Computed values

| compound | case | theory | remark | reaction enthalpy ΔH at T = 298 K [eV] |
|---|---|---|---|---|
| reaction Ni(acac)2(g) + 2 SiH3N(CH3)2(g) → NiSi2(s) + 2 CH3NCH2(g) + 3 C2H2(g) + 4 CO(g) + 8 H2(g) | acac: acetylacetonate | CCSD(T) with measured sublimation enthalpies and rev-vdW-DF2's formation energy of the solid | - | 11.35 |
| reaction AlH3(N(CH3)3)(g) + MoO2Br2(g) → Mo(s) + 1/2 AlBr3(g) + 1/2 AlBr(g) + HCN(g) + 2 CO(g) + 11/2 H2(g) | - | ωB97M(2) with measured sublimation enthalpies | the same calculation in ωB97M-V missed its lab check | 3.24 |
| reaction Ir(MeCp)(chd)(g) + 9/4 (CH3)3CNH2(g) → Ir(s) + 75/8 C2H4(g) + 9/4 HCN(g) | chd: 1,3-cyclohexadiene | ωB97M(2) with measured sublimation enthalpies | the same calculation in ωB97M-V missed its lab check | 9.95 |
| reaction Ru(C2H5)Cp(CO)2(g) + 7 (CH3)2NNH2(g) → Ru(s) + 7 CH3NCH2(g) + 7 HCN(g) + 2 CO(g) + 12 H2(g) | - | ωB97M-V with measured sublimation enthalpies | this method missed its lab check | 10.35 |
| reaction Rh(acac)(cod)(g) + 53/4 O2(g) → Rh(s) + 13 CO2(g) + 7 H2(g) + 5/2 H2O(g) | acac: acetylacetonate, cod: 1,5-cyclooctadiene | CCSD(T) with measured sublimation enthalpies | - | -56.70 |
| the reaction MoCl4(g) + 6 SiH2I2(g) → MoSi2(s) + SiCl4(g) + 3 SiI4(g) + 6 H2(g) | - | ωB97M-V with measured sublimation enthalpies and rev-vdW-DF2's formation energy of the solid | this method missed its lab check | -5.33 |
| reaction TiBr4(g) + 13/2 [Al(CH3)2Cl]2(g) + 13/2 H2(g) → Al3Ti(s) + 26/3 Al(CH3)3(g) + 4/3 AlBr3(g) + 13 HCl(g) | - | ωB97M(2) with measured sublimation enthalpies and rev-vdW-DF2's formation energy of the solid | the same calculation in ωB97M-V missed its lab check | 23.00 |
| reaction Al(CH3CH(CH2)CH3)3(g) + Ti(C6H6)2(g) → TiAl(s) + 21/8 CH3C(CH2)CH3(g) + 9/2 CH3CCH(g) | - | CCSD(T) with measured sublimation enthalpies and rev-vdW-DF2's formation energy of the solid | - | 8.26 |
| reaction 2 Ru(tmm)(CO)3(g) + 7 SiH2Cl2(g) → Ru2Si3(s) + 4 SiCl2(g) + 4 C2H2(g) + 6 CO(g) + 6 H2(g) + 6 HCl(g) | tmm: trimethylenemethane | ωB97M(2) with measured sublimation enthalpies and rev-vdW-DF2's formation energy of the solid | the same calculation in ωB97M-V missed its lab check | 19.03 |
| the reaction Ti(N(CH3)2)3Cp(g) + Si2Cl6(g) + 4 H2(g) → TiSi2(s) + 3 CH3NCH2(g) + 5/2 C2H4(g) + 6 HCl(g) | - | ωB97M(2) with measured sublimation enthalpies and rev-vdW-DF2's formation energy of the solid | the same calculation in ωB97M-V missed its lab check | 7.89 |
| reaction NbCp(CO)4(g) + 2 SiH3N(CH3)2(g) → NbSi2(s) + 2 CH3NCH2(g) + 5/3 CH3CCH(g) + 4 CO(g) + 19/6 H2(g) | - | ωB97M-V with measured sublimation enthalpies and rev-vdW-DF2's formation energy of the solid | this method missed its lab check | 4.65 |